DFT results

crystal, space group, case, method, remark, result
Nb1 P2 Ta1, Pc, +2% isotropic strain within the (001) plane, PET-OMat-S+D3(BJ) (machine-learned potential), -, E(ε) − E(0) 15.43 meV/atom; mean biaxial stress (tension positive) 7.604 GPa
Ga2 Ge1 Te4, R-3m, +1.6% isotropic strain within the (0001) plane, DFT (LDA), doubtful, E(ε) − E(0) 3.806 meV/atom
In9 K1 Ni2, P6/mmm, -1% isotropic strain within the (11-20) plane, PET-OMat-S (machine-learned potential), -, E(ε) − E(0) 1.004 meV/atom; mean biaxial stress (tension positive) -0.661 GPa
Ti5Pt5Ge3Si2, R3m, +1.2% biaxial strain in the (0001) plane, SevenNet-0 (machine-learned potential), -, E(ε) − E(0) 1.858 meV/atom; mean biaxial stress (tension positive) 1.425 GPa
4H diamond (carbon), P6_3/mmc, -0.8% uniaxial strain parallel to [0001], SCC-DFTB (tight binding), -, "E(ε) − E(0) 1.645 meV/atom; σ (uniaxial, tension positive) -11.80 GPa"
Nb1 O8 Ru2 W1, P2/m, +1.6% isotropic strain within the (100) plane, PET-OMat-S (machine-learned potential), doubtful: it relaxed to a cell whose proportions differ from the given one's by over 8%, E(ε) − E(0) 4.621 meV/atom; mean biaxial stress (tension positive) 3.969 GPa
Co1 Ni1 Si2 Ti2, Amm2, +3% isotropic strain within the (010) plane, MACE-MPA-0 (machine-learned potential), -, E(ε) − E(0) 18.41 meV/atom; mean biaxial stress (tension positive) 7.261 GPa
Al3 As1 In5 P7, Cm, "+3% (001) biaxial strain, out-of-plane dimension fixed", PET-OMAD-S (machine-learned potential), -, E(ε) − E(0) 19.26 meV/atom; mean biaxial stress (tension positive) 4.057 GPa
Al2 Ga1 Sb3, I-4m2, +0.5% uniaxial strain parallel to [001], MACE-MPA-0 (machine-learned potential), -, "E(ε) − E(0) 0.105 meV/atom; σ (uniaxial, tension positive) 0.225 GPa"
CoAgCu2Al6, P3m1, "+1.6% uniaxial strain along [0001], other dimensions held", SevenNet-l3i5 (machine-learned potential), -, "E(ε) − E(0) 1.625 meV/atom; σ (uniaxial, tension positive) 2.037 GPa"
Sn2Ge2SeTe3, Cm, +1.6% uniaxial strain along [001], PET-OMat-S (machine-learned potential), -, "E(ε) − E(0) 0.598 meV/atom; σ (uniaxial, tension positive) 0.396 GPa"
orthorhombic tridymite (silica), C222_1, -1.6% isotropic strain within the (100) plane, non-SCC DFTB (tight binding), -, E(ε) − E(0) 2.151 meV/atom; mean biaxial stress (tension positive) -1.580 GPa
Mo2 S2 Se1 Te1, P3m1, -0.5% isotropic strain within the (0001) plane, DFT (LDA), -, E(ε) − E(0) 0.803 meV/atom; mean biaxial stress (tension positive) -1.298 GPa
Ag6 Mo1 O8 Si1, R3, +2.25% isotropic strain within the (10-10) plane, DFT-PBE, -, E(ε) − E(0) 2.504 meV/atom; mean biaxial stress (tension positive) 1.204 GPa
HfTiO4 (hafnium titanate), I-4m2, -1% isotropic strain within the (100) plane, SevenNet-0 (machine-learned potential), -, E(ε) − E(0) 2.529 meV/atom; mean biaxial stress (tension positive) -3.110 GPa
Fe1 Mn1 Ni1 Pt1, P4mm, "+3% (100) biaxial strain, out-of-plane dimension fixed", MACE-MPA-0 (machine-learned potential), -, E(ε) − E(0) 30.39 meV/atom; mean biaxial stress (tension positive) 11.21 GPa